Calculated properties

Calculations on PH3 adsorbed on bare Ti(0001) (coverage 0.84 per nm², reacted: split into P (on Ti) and 3 × H (on Ti), 3 P-H bonds opened) with RPBE (remark: the same calculation in r2SCAN+rVV10 missed its lab check; the slab's magnetism is unchecked) yield a reactive adsorption energy from the gas (negative if exothermic) of -4.83 eV.
Calculations on the O_C-V_C associate in 4H-SiC (P6₃mc) (4H polytype, charge -1, spin 1/2, on the hexagonal site of C and the quasi-cubic site of C, about Cs symmetry, nucleus: C with 4 Si at 1.86 to 1.93 Å, 3.91 Å from the atom with the most spin) with DFT-HSE06 yield an isotropic ¹³C hyperfine coupling a of 13.9 MHz, an axial ¹³C hyperfine coupling b (A∥ = a + 2b) of -0.14 MHz, a net spin on the atom (in its Voronoi cell) of 0.003 electrons and a net s spin on the atom (in its PAW sphere) of 0.002 electrons.
With PBE0-D4//rev-vdW-DF2, we obtain for the sublimation 1/2 Rh2(cod)2Cl2(s) → RhC8ClH12(g) (molecular crystal, space group P21/c, 4 formula units per primitive cell) (remark: the same calculation in rev-vdW-DF2 missed its lab check on differences between like compounds) a static sublimation energy (no vibrations) of 184.9 kJ/mol and a sublimation enthalpy at 298 K (estimated as the static energy minus 2RT) of 179.9 kJ/mol.
With r2SCAN + spin-orbit coupling, we obtain for skutterudite Pt₄BaGe₁₂ (relaxed using the r2SCAN functional) a ballistic conductance per area (across the (001) plane) of 0.342 ×10¹⁵ S/m², a ballistic conductance per area (across the (110) plane) of 0.344 ×10¹⁵ S/m² and a ballistic conductance per area (across the (111) plane) of 0.345 ×10¹⁵ S/m².
Calculations on a regular C-C bond with added 2 F near the interface of SiO2 on the polar faces of 4H-SiC (model 4) (1.1 Å from the SiO₂/4H-SiC(0001) Si-face interface (interface 1), on the 4H-SiC side) with DFT-HSE06 (remark: one site in one model; the defect moves or rebonds away from this site) yield a net spin moment (charge state +2) of 0.00 μB.
Calculations on Pt(CH3)2Cp adsorbed on Si-terminated PtSi(011) (axes b < a < c) with RPBE//rev-vdW-DF2 (remark: the same calculation in rev-vdW-DF2 missed its lab check) yield a formation energy (against Pt(s), CH4(g) and H2(g)) of 8.22 eV.
With DD-r2SCAN, we obtain for the Li_Ga-Hᵢ associate in beta-Ga₂O₃ (C2/m) (most favourable atomic arrangement for each defect charge) (remark: not checked against measurements) a transition level above valence band (+1/0) of 1.81 eV, a pressure coefficient of the transition level's height above the valence band (+1/0) of -10 meV/GPa and a pressure coefficient of the transition level's depth below the conduction band (+1/0) of 54 meV/GPa.
With HSE06 on r2SCAN+rVV10 geometries, we obtain for B_Al complexed with Sc_Al at the (112̄0) wall between 180° domains in wurtzite-structured AlN (armchair inversion domain wall, net defect charge 0, positions (0.333, 0.667, 0) and (-0.667, -0.333, 0) in the non-polar parent unit cell, 107 Å² of wall per defect pair) (remark: not checked against measurements) a binding energy to the wall (positive if they attract) of 0.254 eV and a size of its energy difference between the two domains of 0.000 eV.